Task: estimate the PBEsol on r2SCAN+rVV10 geometries result for SrHfO₃ with the perovskite structure (Pnma, stress-free, axes apc ≤ bpc ≤ cpc) (remark: not checked against measurements).
Answer: a-axis Born effective charge averaged over the O atoms -2.73 e, bb component of the Born effective charge tensor averaged over O sites -2.75 e and mean Born effective charge Z*cc of O -2.75 e

Task: estimate the ωB97M-V//ωB97X-D3(BJ) result for the gas-phase dissociative ionization e⁻ + Ga(EtCp)Me2 → GaMe2 + EtCp⁺ + 2 e⁻ (remark: not checked against measurements; a ground state's spin is unsure).
Answer: 0 K thermochemical threshold energy 10.81 eV

Task: estimate the ωB97M-V/SMD//B3LYP-D4 result for the first transition state in the aqueous cleavage of the Si-N bond of Si(NH2)3-NHSi(NH2)3 (a cluster model of silicon nitride) by HF with H3O⁺ (3 further explicit waters, etchant at 1 mol/L, its parts already together, associative path; at this point: Si-F forms).
Answer: Wiberg bond index (WBI) for the Si-N bond to the departing group 0.78, net atomic charge of the silicon centre from intrinsic atomic orbitals 1.75 e, IAO partial charge of the leaving nitrogen atom -1.18 e and Wiberg index of the developing Si···F bond 0.16

Q: What does HSE06-D3(BJ)//r2SCAN+rVV10 give for trimethylindium adsorbed on OH-terminated amorphous Al₂O₃ (7.2 OH nm⁻²) (surface cell area 1.11 nm²) (remark: not checked against measurements; includes a surface proton's move; one patch of a glass that a learned potential made; the slab has a lower form)?
A: The energy of molecular adsorption, with negative values meaning bound is -1.37 eV.

Q: What does PBEsol ΔSCF on r2SCAN+rVV10 geometries give for a C atom (bonded to O and S, and to 2 Ru of the surface) of intact adsorbed COS on bare RuAl (110) substrate (1.00 nm⁻² coverage) (remark: not checked against measurements; at best metastable, as a reacted form is lower)?
A: The ΔBE(C 1s) vs. C bonded to O and S in COS(g), bare-surface work function added is -4.84 eV.

Q: What does DD-r2SCAN give for Fe on Ge's site in diamond-cubic Ge in Fd-3m (net spin 2 μB at charge 0 and 3 μB at charge -1, in a metastable form at charge -1) (remark: the spin is unsure; may be a broken-symmetry spin state; a lower electronic state was found; depends on the cell's size; from an extrapolated curve; such barriers missed their lab check, and real ones can be far lower)?
A: The Eb,n (classical, CC diagram, q = 0 before capture) is 1.17 eV.

Q: What does HSE06 hybrid DFT give for a Mg interstitial defect in anatase TiO₂ in I4₁/amd (remark: a lower state may be missing; a further charge may be stable; this method missed its lab check)?
A: The highest stable charge q is 2 e and the minimum stable charge state is 0.00 e.

Task: estimate the ωB97X-D3(BJ) result for gaseous MoO2ClBr⁺ (doublet, cation of: bromochlorodioxomolybdenum).
Answer: minimum Mo–O distance between central atom and ligand 1.642 Å, center-to-ligand d_max(Mo–O) 1.649 Å, interatomic distance d(Mo-Cl) 2.198 Å, interatomic distance d(Mo-Br) 2.579 Å, ∠Br–Mo–Cl 117 degrees and smallest angle subtended at molybdenum by its bromine and oxygen neighbours 99 degrees

Task: estimate the ωB97M-V//PBE0-D3(BJ) result for the gas-phase reaction Ge(NH2)(NMe2)3 → Ge(NH2)(NMe2)2 + NMe2 (remark: not checked against measurements).
Answer: BDE at 298 K 305.8 kJ/mol, ΔG (298 K, 1 bar) 244 kJ/mol, ΔG (500 K, 1 bar) 201 kJ/mol and ΔG (700 K, 1 bar) 159 kJ/mol

Q: What does r2SCAN meta-GGA give for a carbon divacancy in 4H-SiC (global-minimum configuration found for each charge state) (remark: not checked against measurements)?
A: The V_rel (q = 0) is -1.7 Å³, the dE_f/dε for biaxial strain in the (001) plane, tension positive, q = 0 is 94 meV/%, the minimum ∂E_form/∂ε over orientations, uniaxial tension along [100] with lateral relaxation, charge state 0 is -96 meV/% and the strain derivative of the defect formation energy for uniaxial stress along [100] (tensile strain positive), charge state 0, maximum over defect orientations is 181 meV/%.

Task: estimate the transition-state theory on rev-vdW-DF2//r2SCAN+rVV10 result for the reaction N-H* + AlMe3 → N-AlMe2* + CH4 (first ligand exchange) on dimerized silicon (100)-(2×1) whose dimers each carry one hydrogen atom and one NH₂ group, the latter always on the same side of the row (cell area 1.18 nm²) (remark: r2SCAN+rVV10 missed its lab check on barriers).
Answer: log10 surface reaction rate constant (s⁻¹, from the adsorbed state, 400 °C) 5.8

Task: estimate the rev-vdW-DF2 result for H adatom on the Ir(111) surface with an initial F areal density of 7.8 nm⁻² (supercell area of 1.03 nm²) (remark: this method missed its lab check on clean surfaces).
Answer: ΔEf (vs. H₂(g)) -0.46 eV and change in adsorption energy relative to the clean surface (positive = weaker binding) 0.04 eV

Q: What does HSE06 + Boltzmann transport with a constant mean free path give for Y3Ni6Ga2 in Im-3m (r2SCAN structure) (remark: not checked against measurements)?
A: The transverse orbital magnetoresistance Δρ/ρ at Bλ = 100 T nm (averaged over three axes) is 4.8 %, the transverse orbital magnetoresistance Δρ/ρ at Bλ = 1000 T nm (averaged over three axes) is 100 %, the ordinary (orbital) longitudinal magnetoresistance averaged over three axes at a field–mean-free-path product of 100 T nm is 2.6 % and the ordinary (orbital) longitudinal magnetoresistance averaged over three axes at a field–mean-free-path product of 1000 T nm is 33 %.

Task: estimate the HSE06 hybrid DFT result for substitutional Ir on the Ga site in wurtzite GaN.
Answer: nearest-neighbor Ir-N distance (charge state -1) 2.09 Å and off-center displacement of Ir (charge state -1) 0.11 Å

Q: What does rev-vdW-DF2//r2SCAN+rVV10 give for the reaction O-H* + Ru(dmpd)2 → O-Ru(dmpd)* + Hdmpd (Ru(dmpd)2 = bis(2,4-dimethylpentadienyl)ruthenium) at a full inhibitor layer of acetic acid (bound by AcOH + OH* → C2H3O2* + H2O; 3.4 per nm²) on amorphous SiO2 with 4.1 OH per nm² (1.45 nm² cell) (remark: not checked against measurements; one patch of a glass that a learned potential made; the slab has a lower form)?
A: The E(adsorbed products) − E(separated reactants) is 0.62 eV and the net reaction energy with reactants and products at infinite separation is 0.67 eV.

Q: What does DFT (PBEsol) give for the band of the antisymmetric N-H stretch of weakly hydrogen-bonded NH2 bonded to Si (one mode per cell) at the reacting site after the step N-H* + SiMe2(NMe2)2 → N-SiMe2(NMe2)* + HNMe2 on (0001) surface of β-Si₃N₄ bearing 6.0 NH₂ and 6.0 NH per square nanometer (1.5 nm² surface cell) (remark: the product may have lower forms)?
A: The mean bond length ⟨r⟩ of the stretching bonds is 1.020 Å.

Task: estimate the ωB97X-D3(BJ) result for gaseous GeCl3(OAc)⁻ (doublet, anion of: (acetato)trichlorogermane).
Answer: ZPE correction 1.494 eV

Q: What does ωB97X-D3(BJ) give for gaseous Sn(vinyl)⁺ (singlet, cation of: vinyltin)?
A: The Sn–C interatomic distance (central atom to ligand) is 2.083 Å.

Task: estimate the PBE0-D3(BJ)//ωB97X-D3(BJ) result for the gas-phase dissociation SiMe3Et → SiMe3 + C2H5 (remark: not checked against measurements).
Answer: bond strength (BDE, 0 K) 3.58 eV

Task: estimate the HSE06 on r2SCAN geometries result for an O atom (bonded to 1 In and 3 Zn; 3.81 Å from the defect) at an O vacancy (charge 0; the missing O was bonded to 4 Zn; nearest metals Zn at 1.7 Å, Zn at 1.9 Å, Zn at 1.9 Å, Zn at 3.0 Å and In at 3.4 Å) in amorphous In-Ga-Zn-O (In:Ga:Zn = 1:1:4) (remark: such values missed their lab check; a learned potential made the glass).
Answer: C_Q(¹⁷O) -3.10 MHz

Q: What does HSE06 on r2SCAN geometries give for a Zn atom (bonded to 4 O and 1 H; to 4 O without the defect; 1.82 Å from the defect) at an O vacancy holding two H (charge +2; as one H on metal and a hydroxyl; the missing O was bonded to 2 Ga and 1 Zn; nearest metals Ga at 1.7 Å, Zn at 1.9 Å, Ga at 2.5 Å, Ga at 3.1 Å and In at 3.5 Å) in amorphous In-Ga-Zn-O (In:Ga:Zn = 1:3:2) (remark: such values missed their lab check; a learned potential made the glass)?
A: The C_Q(⁶⁷Zn) is 14.1 MHz.

Task: estimate the HSE06 on r2SCAN geometries result for an H atom (neighbours In at 1.76 Å (which has 4 O); nearest O at 2.70 and 2.84 Å; H at 1.82 Å) at an O vacancy holding two H (charge +2; as one H on metal and a hydroxyl; the missing O was bonded to 3 In; nearest metals In at 2.1 Å, In at 2.2 Å, In at 2.9 Å, Zn at 3.5 Å and In at 3.6 Å) in amorphous In-Zn mixed oxide with a molar In-to-Zn ratio of 1:5 (remark: such values missed their lab check, which had only other elements; a learned potential made the glass).
Answer: C_Q (e²qQ/h) of ²H 0.052 MHz and ηQ 0.24

Task: estimate the LAK on r2SCAN geometries result for a Zn atom (bonded to 4 O at 1.90 to 2.10 Å) in low-density amorphous InGaZnO₄ (5.24 g/cm³) (defect-free, melt-quenched sample 8) (remark: such values missed their lab check; a learned potential made the glass).
Answer: C_Q(⁶⁷Zn) -23.0 MHz

Q: What does r2SCAN on HSE06 geometries give for an oxygen divacancy in HfSiO₄ in I4₁/amd (charge +1, spin 1/2, about C2v symmetry, nucleus: Si with 2 O at 1.66 Å, with the most spin) (remark: the isotropic part lacks core polarization)?
A: The isotropic HFCC of ²⁹Si is 18.6 MHz and the anisotropic part b of the silicon-29 hyperfine interaction (where A∥ = a + 2b) is -38.9 MHz.